Within r2SCAN+rVV10, the polar Pca2₁ phase of HfO2 with 3.12 cat.% Sr and compensating vacancies on 1.56% of O sites (film orientation (001), -3% biaxial strain, Hf31SrO63 simulation cell, one quasi-random structure) is found to have a mean Bader charge of Sr of 1.58 e, a mean Bader charge of Hf of 2.72 e and a mean Bader charge of O of -1.36 e.
Within r2SCAN+rVV10, Hf0.5Zr0.5O2 with the monoclinic P21/c structure, Sr acceptors on 3.12% of the cation sublattice, O-site vacancies (1.56%) providing charge compensation (in-plane cell vectors of the polar phase's (001) plane scaled by 0% biaxial strain, own orientation of lowest energy, one special quasi-random Zr16Hf15SrO63 cell) is found to have a mean Bader charge of Sr of 1.59 e, a mean Bader charge of Hf of 2.72 e, a mean Bader charge of Zr of 2.68 e and a mean Bader charge of O of -1.35 e.